First-principles data

Crystal	System	Functional	Remark	Result
decomposition of surface-bound OOH to surface-bound OH and oxygen adatom on W(110)	-	RPBE//rev-vdW-DF2	the saddle is mainly another motion than the bond's breaking	activation energy from the adsorbed reactant 0.01 eV
decomposition of surface-bound CH₃C(C)CH₂ to surface-bound CH₃C(C)CH and hydrogen adatom on Ru(10-15)	-	rev-vdW-DF2	this method missed its lab check	activation energy from the adsorbed reactant 0.30 eV
dissociation of adsorbed cyclo[C(CH₂CH₃)CH₂CH₂CH₂CH₂CH] into cyclo[C(CH₂CH₃)CH₂CH₂CH₂CHCH]* and H* on Mo(110)	-	r2SCAN+rVV10//rev-vdW-DF2	the same calculation in rev-vdW-DF2 missed its lab check	activation energy from the adsorbed reactant 0.18 eV; transition-state energy referenced to the vapour-phase reactant -1.68 eV
dissociation of adsorbed SiH₂F into adsorbed SiH₂ and adsorbed F on the Si-terminated (021) surface of C49-TiSi₂ (indexed with a < c < b)	-	RPBE//rev-vdW-DF2	-	activation energy from the adsorbed reactant 0.87 eV
decomposition of surface-bound CHCO to surface-bound CHC and oxygen adatom on Ni(111)	-	RPBE//rev-vdW-DF2	-	activation energy from the adsorbed reactant 1.88 eV
the reaction BF3* → BF2* + F* on Ir(211)	-	RPBE//rev-vdW-DF2	the reactant is unbound in this method, so this means little	activation energy from the adsorbed reactant 0.52 eV
the reaction CH3CCH2* → CH3CCH* + H* on Al-terminated θ-CuAl2(001)	-	rev-vdW-DF2	this method missed its lab check	activation energy from the adsorbed reactant 1.13 eV
ring-opening step C6(ring, ad) → C6(chain, ad) at the Rh(111) surface	chain-C6: a chain of bare carbon atoms, ring-C6: a ring of bare carbon atoms	r2SCAN+rVV10//rev-vdW-DF2	the same calculation in rev-vdW-DF2 missed its lab check; the slab's lower magnetic state isn't used	activation energy from the adsorbed reactant 1.17 eV
the reaction AlCl2F* → AlCl2* + F* on Al-terminated Al3Ta(110)	-	rev-vdW-DF2	this method missed its lab check; the top lies below the separated reactants or products	activation energy from the adsorbed reactant 0.68 eV; transition-state energy referenced to the vapour-phase reactant -1.71 eV
the reaction CH2NH* → CHNH* + H* on Si-terminated CoSi2(111)	-	optB88-vdW//rev-vdW-DF2	the same calculation in rev-vdW-DF2 missed its lab check	activation energy from the adsorbed reactant 1.03 eV; transition-state energy referenced to the vapour-phase reactant -0.55 eV
SiBr* → Br* + Si* on Si-terminated tetragonal WSi₂(112)	-	rev-vdW-DF2	this method missed its lab check	activation energy from the adsorbed reactant 0.18 eV
the reaction CH3Cl* → CH3* + Cl* on Al/Sc-terminated Al3Sc(111)	-	RPBE//rev-vdW-DF2	-	activation energy from the adsorbed reactant 0.60 eV; transition-state energy referenced to the vapour-phase reactant 0.50 eV
the reaction AlH(CH3)2Cl* → Al(CH3)2Cl* + H* on Al/Rh-terminated RhAl(110)	-	RPBE//rev-vdW-DF2	a bond is so stretched that an adsorbate may be little more than its pieces	activation energy from the adsorbed reactant 0.01 eV
the reaction Ta(N(CH3)2)3* → Ta(N(CH3)2)2* + N(CH3)2* on Si-terminated TaSi2(10-12)	-	RPBE//rev-vdW-DF2	the barrier may be too low, as DFT didn't follow the whole path	activation energy from the adsorbed reactant 0.37 eV
the reaction CH2OH* → HCHO* + H* on Si-terminated tetragonal MoSi2(112)	-	RPBE//rev-vdW-DF2	-	activation energy from the adsorbed reactant 1.26 eV
the reaction CH3F* → CH3* + F* on Mo/N-terminated β-Mo2N(001)	-	r2SCAN+rVV10//rev-vdW-DF2	the same calculation in rev-vdW-DF2 missed its lab check	activation energy from the adsorbed reactant 0.70 eV; transition-state energy referenced to the vapour-phase reactant 0.09 eV
reaction Al(dmap)Cl* → Al(dmap)* + Cl* on Al/Ni-terminated NiAl(110)	dmap: 1-dimethylamino-2-propoxide	RPBE//rev-vdW-DF2	the top lies below the separated reactants or products	activation energy from the adsorbed reactant 0.68 eV
the reaction C6H6* → cyclo[CCHCHCHCHCH]* + H* on N/Ti-terminated TiN(100)	-	RPBE//rev-vdW-DF2	the reactant is unbound in this method, so this means little	activation energy from the adsorbed reactant 1.31 eV
chlorine transfer from adsorbed SiCl₃OCH(CH₂N(CH₃)₂)(CH₃) to the Ni-terminated δ-Ni₂Si(100) surface (b < a < c cell) leaving adsorbed SiCl₂OCH(CH₂N(CH₃)₂)(CH₃)	-	r2SCAN+rVV10//rev-vdW-DF2	the same calculation in rev-vdW-DF2 missed its lab check; it probably has a faster way to split; DFT didn't follow the whole path	activation energy from the adsorbed reactant 0.28 eV; transition-state energy referenced to the vapour-phase reactant -1.71 eV
the reaction Ta(CH3O)3(NH3)* → Ta(CH3O)3* + NH3* on N-terminated ε-TaN(10-11)	-	r2SCAN+rVV10//rev-vdW-DF2	the same calculation in rev-vdW-DF2 missed its lab check	activation energy from the adsorbed reactant 1.02 eV
scission of CH₃Cl* into CH₃* and Cl* on γ-TiAl(110) terminated by Al	-	rev-vdW-DF2	this method missed its lab check; the program warned about an electronic state	activation energy from the adsorbed reactant 0.79 eV; transition-state energy referenced to the vapour-phase reactant 0.46 eV
SiHBr₃* → SiBr₃* + H* on Si-terminated TiSi(210) (b < c < a)	-	optB88-vdW//rev-vdW-DF2	the same calculation in rev-vdW-DF2 missed its lab check; it probably has a faster way to split	activation energy from the adsorbed reactant 0.01 eV; transition-state energy referenced to the vapour-phase reactant -1.74 eV